Computed values

Task: estimate the GGA-PBEsol result for tetragonal BaNb2O12Pb3Ti2 in I4mm, no. 107.
Answer: V/N 12.7 A^3/atom

Q: What does r²SCAN give for tetragonal Ni7Pd5Sc2Ti2 in I-42m, no. 121?
A: The V/N is 13.4 A^3/atom.

Q: What does PET-MAD-S 1.6 (machine-learned potential) give for orthorhombic Br4Cs3F4Rb in Amm2, no. 38?
A: The V/N is 30.1 A^3/atom.

Task: estimate the r²SCAN result for hexagonal AlCuY in P-62m, no. 189.
Answer: V/N 19.0 A^3/atom

Task: estimate the MACE-MPA-0 (machine-learned potential) result for cubic Hf3Pt in Pm-3n, no. 223.
Answer: V/N 19.7 A^3/atom

Q: What does GGA-PBEsol give for rhombohedral BiO6PbScSr in R3, no. 146?
A: The V/N is 14.0 A^3/atom.

Task: estimate the r2SCAN+D3(BJ) result for monoclinic AsPTe3 in C2/m, no. 12.
Answer: V/N 27.1 A^3/atom

Q: What does r²SCAN give for orthorhombic LaO2ScSe in Cmcm, no. 63?
A: The V/N is 18.1 A^3/atom.

Q: What does HISS give for orthorhombic Sc6SiZn5 in Cmmm, no. 65?
A: The V/N is 18.4 A^3/atom.

Q: What does PET-OMat-S (machine-learned potential) give for cubic AlNbNi4 in F-43m, no. 216?
A: The V/N is 12.5 A^3/atom.

Task: estimate the PET-OMat-S (machine-learned potential) result for trigonal Al3Co2Ni in P3m1, no. 156.
Answer: V/N 12.7 A^3/atom

Task: estimate the PET-OMat-S (machine-learned potential) result for trigonal Cu4NaSe4 in P-3m1, no. 164.
Answer: V/N 19.8 A^3/atom

Task: estimate the r²SCAN result for monoclinic C4CrMo4Ta in P2/m, no. 10.
Answer: V/N 11.5 A^3/atom

Q: What does PET-OMAD-S (machine-learned potential) give for SrZrSe3 in Pnma?
A: The V/N is 24.9 A^3/atom.

Task: estimate the r2SCAN+rVV10 result for hexagonal GaOSc3 in P6_3/mmc, no. 194.
Answer: V/N 16.4 A^3/atom

Task: estimate the HSE result for monoclinic BeTe2Zn in Cm, no. 8.
Answer: V/N 25.5 A^3/atom